Calculated properties

Task: estimate the r2SCAN+rVV10, against HSE06's band edges result for Te_I in CuI (space group Pbam, no. 55).
Answer: dopant acceptor level above the valence-band top 0.98 eV and defect's deepest level, from the nearer band edge 0.98 eV